r²SCAN predicts that MgMnB4 in P6/mmm, hexagonal has a Mn 3d orbital occupancy per atom of 5.5, an occupied Mn 3d band centre relative to E_F of -3.09 eV, a B 2p orbital occupancy per atom of 2.8 and an occupied B 2p band centre relative to E_F of -4.80 eV.